Task: estimate the PBE+D3(BJ) result for Hf3S4Se2 in P-3m1.
Answer: G_VRH 26.78 GPa, E_VRH 64.74 GPa, C11 128.2 GPa, C12 22.00 GPa, C13 9.01 GPa and C33 43.97 GPa

Task: estimate the DFT-PBE result for WRuN₂ in P4/mmm, tetragonal.
Answer: lowest zone-center optical phonon frequency (negative if imaginary) -274.9 cm⁻¹

Q: What does MACE-MPA-0 (machine-learned potential) give for CoPtGeSi in Pmc2₁, orthorhombic (remark: without LO-TO splitting)?
A: The maximum zone-center phonon frequency (no LO-TO splitting) is 362 cm⁻¹.

Task: estimate the PBE0 result for Ag₂ClI in P3m1, trigonal.
Answer: computed min. direct gap 2.434 eV